r²SCAN run on Ac₄O₇Pd (C2/m) (remark: has imaginary modes) finished: lowest phonon frequency ω_min (imaginary shown as negative) = -126 cm-1, frequency of the highest phonon mode = 595 cm-1, highest zone-centre LO frequency = 572 cm-1
PBEsol + SOC run on As₂BaPt (Cmcm) finished: maximum phonon energy = 27 meV